According to Slack's formula on r2SCAN's elastic constants, MgZnO2 (P3m1) has a phonon thermal conductivity at T = 300 K (Slack model) of 7.0 W m-1 K-1.
According to Slack's formula on r2SCAN's elastic constants, La₃NTe₃ (Pnma, #62) has a phonon thermal conductivity at T = 300 K (Slack model) of 1.14 W m-1 K-1.
According to Slack's formula on r2SCAN's elastic constants, Sr₂YNbO₆ (P2₁/c, #14) has a phonon thermal conductivity at T = 300 K (Slack model) of 8.3 W m-1 K-1.
At the Slack's formula on r2SCAN's elastic constants level, CaCrO₄ (I4₁/amd, #141) shows a phonon thermal conductivity at T = 300 K (Slack model) of 2.36 W m-1 K-1.